First-principles data

compound & symmetry & system & theory & remark & result \\
\hline
Ag4Mg5Tl & P4/mmm, tetragonal & - & r²SCAN & - & volume 19.1 Å3/atom \\
Pt6Al8Si & R-3 & - & r²SCAN & - & volume 15.8 Å3/atom \\
NpRh2Ge2 & I4/mmm & +1.5% uniaxial strain along [001] & LDA & - & N(E) within ~0.2 eV of EF 2.074 states/eV per atom; spin polarisation near the Fermi level 76.99 %; maximum site-projected spin moment 3.542 Bohr magnetons; E_strained − E_unstrained 1.979 meV per atom; uniaxial stress (tension positive) 2.766 GPa \\
Ag2AsF5O & Imm2, orthorhombic & - & SevenNet-l3i5 (machine-learned potential) & - & volume 18.3 Å3/atom \\
chalcopyrite silver indium sulfide & - & +2.25% (001) biaxial strain & GGA-PBEsol & - & E_strained − E_unstrained 3.346 meV per atom; average in-plane stress (tensile positive) 0.993 GPa \\
Ge3Ni5Pd & Amm2, orthorhombic & - & LDA & doubtful: it includes the strain energy of another functional's geometry & enthalpy of formation -0.32 eV atom⁻¹ \\
CdNTa3 & Cmcm, orthorhombic & - & MACE-MPA-0 (machine-learned potential) & - & wavenumber of the lowest-lying optical phonon at the Brillouin zone centre (negative if imaginary) 40.90 cm^-1 \\
CuNa5O2Te & P4/mmm, tetragonal & +1.2% [100]/[001] shear strain & SCAN & - & calculated bandgap energy 1.94 eV \\
C3H5NO2 & P-1 & - & r2SCAN+D3(BJ) & - & ρ 1.605 g cm⁻³; mean nearest-neighbor separation 1.126 Å; lattice parameter along the a axis 5.106 Å; cell length b 5.525 Å; unit-cell edge length c 7.014 Å; mean first-shell distance ⟨R⟩ for the O site 1.344 Å \\
La3MgRu & Pm-3m, cubic & +1% (001) biaxial strain & AM05 & - & N(E) within ~0.2 eV of EF 0.929 states/eV per atom; E_strained − E_unstrained 2.015 meV per atom; average in-plane stress (tensile positive) 0.883 GPa \\
Nb4O5 & P42/nmc & -1.2% biaxial strain in the (100) plane & MGGAC & - & calculated bandgap energy 0.00 eV \\
Cu2O4Zn & Fd-3m, cubic & - & GGA-PBEsol & doubtful: the run may have ended in a false, metastable or unconverged electronic or spin state & N(E) within ~0.4 eV of EF 0.988 states/eV per atom; maximum site-projected spin moment 0.000 Bohr magnetons \\
AlFeGe & P4/nmm, tetragonal & - & vdW-DF3-opt1 & - & calculated bandgap energy 0.00 eV \\
Ge2Pd2Si & R3m, rhombohedral & - & GGA-PBEsol & - & enthalpy of formation 0.15 eV atom⁻¹ \\
Ge2NiPd & P21/m, monoclinic & uniaxially strained by -1.2% along [001] & BLYP & - & N(E) within ~0.2 eV of EF 0.333 states/eV per atom \\
CuRh8 & I4/mmm, tetragonal & pressure: 12 GPa & r²SCAN & - & volume 13.1 Å3/atom \\